DFT results

r²SCAN run on Mg4SSe2Te (C2, #5) finished: conduction-band effective mass = 0.25 m₀
MEAM (force field) run on FeMn5 (Cmmm, #65) finished: bulk modulus B = 141 GPa
GGA-PBEsol run on MgLi2SiTe4 (I-42m) finished: theoretical electronic band gap = 1.48 eV
r2SCAN+D3(BJ) run on NbHf2S3Te3 (P3m1, #156), ε_biax = -2% in the (0001) plane finished: DOS near EF (about ±0.2 eV) = 0.471 states/eV per atom, mean biaxial stress (tension positive) = -2.590 GPa
HSE run on Ta4Ge3P (R-3m, #166) finished: E_form = -0.14 eV atom⁻¹
r²SCAN run on Cd3BeTe4 (I-42m, #121) finished: V/N = 31.6 Å3/atom
rVV10 run on Ti2WS2Se2Te2 (P3m1, #156) finished: DOS near EF (about ±0.4 eV) = 0.588 states/eV per atom
HSE run on MnCd3S3Se (Amm2, #38) finished: theoretical electronic band gap = 1.90 eV
r²SCAN run on ordered Sc4.5Al1.5N (P-3m1, #164), under an applied pressure of 12 GPa finished: V/N = 16.7 Å3/atom
PET-OMat-S (machine-learned potential) run on Al2PtSr (P21/m, #11) finished: E_form = -0.81 eV atom⁻¹
HSE run on Au2NiCo3Mn2N (Fmm2, #42), ε_biax = -1.5% in the (001) plane finished: net spin moment = 1.59 μB per atom
HSE run on TaYNiSrO6 (F-43m, #216) finished: theoretical electronic band gap = 3.64 eV
r2SCAN+D3(BJ) run on C4H8CuN2O4 (P21/c, #14), under an applied pressure of 4 GPa finished: mh* (harmonic average over directions) = 3.435 m₀, largest local magnetic moment (spin contribution) = 0.668 Bohr magnetons
MACE-MPA-0 (machine-learned potential) run on Au2CoSc3 (P4/mmm, #123) finished: C44 = 42.47 GPa, VRH Poisson's ratio = 0.316, vL (polycrystal) = 4.014 km/s, transverse acoustic velocity vT in polycrystalline form = 2.081 km/s, Debye temperature ΘD from the average sound velocity = 263.8 K
GGA-PBEsol run on Ni5Ru4 (I4/mmm, #139), constrained to the Ru4Ir5 lattice finished: transverse acoustic velocity vT in polycrystalline form = 2.851 km/s, Debye temperature ΘD from the average sound velocity = 391.8 K
PET-MAD-S 1.6 (machine-learned potential) run on W2TiSiC4 (P3m1) finished: bulk modulus B = 204 GPa
GGA-PBEsol run on tantalum disulfide, nanosheet (remark: without LO-TO splitting) finished: maximum zone-center phonon frequency (no LO-TO splitting) = 375 cm-1
PET-OMat-S (machine-learned potential) run on AlAg2CaSe4 (I222, #23) finished: min. optical phonon freq. at Γ (imag. as negative) = 41.63 cm-1
PET-OMat-S (machine-learned potential) run on Ga2Cu3Ni3 (Pmmm, #47) (remark: without LO-TO splitting) finished: maximum zone-center phonon frequency (no LO-TO splitting) = 260 cm-1
HSE run on SrMgAg2In2 (P-3m1), +1% biaxial strain in the (0001) plane (remark: doubtful) finished: strain energy per atom = 1.961 meV/atom
r²SCAN run on GaNiLa2O6 (C2/m, #12), opposite spins on successive (010) layers finished: V/N = 11.7 Å3/atom
PET-OMat-S (machine-learned potential) run on In6Au2Pd (C2/c, #15) finished: bulk modulus B = 59 GPa
GGA-PBEsol run on Ni4EuSb2 (P42/mnm, #136) finished: calculated density = 9.262 g/cm³, average nearest-neighbor distance ⟨dNN⟩ = 2.566 Å, lattice parameter a = 7.560 Å, c = 3.954 Å, minimum Ni–neighbor distance d_min = 2.472 Å
PET-OMat-S (machine-learned potential) run on W6AgSe8 (R-3) finished: bulk modulus B = 59 GPa
r²SCAN run on Rh5Hf (Cmmm, #65), ε_biax = +3% in the (100) plane (remark: doubtful) finished: strain energy per atom = 25.60 meV/atom
GGA-PBEsol run on Na2GeBr3Cl2I (Cm) (remark: doubtful) finished: mh* (harmonic average over directions) = 1.637 m₀
r²SCAN run on MoMg3O6 (R3, #146) finished: C33 = 266.6 GPa, C44 = 74.76 GPa, VRH Poisson's ratio = 0.276, vL (polycrystal) = 7.936 km/s, transverse acoustic velocity vT in polycrystalline form = 4.415 km/s, Debye temperature ΘD from the average sound velocity = 670.0 K
r²SCAN run on AuScSr2O6 (Fm-3m, #225), under an applied pressure of 3 GPa finished: V/N = 12.8 Å3/atom
vdW-DF2 run on CoZnSe2 (P-4m2, #115) finished: theoretical electronic band gap = 0.59 eV
GGA-PBEsol run on YSO (Cm, #8), 82% unlike-species pairs, Cm ordering finished: V/N = 17.9 Å3/atom
PET-MAD-S 1.6 (machine-learned potential) run on Pt2Au3 (R-3m), at 8 GPa finished: V/N = 15.9 Å3/atom
GGA-PBEsol run on VHfO4 (C2/m, #12) (remark: doubtful: the gap is so narrow that the bands may be inverted) finished: conduction-band effective mass = 2.47 m₀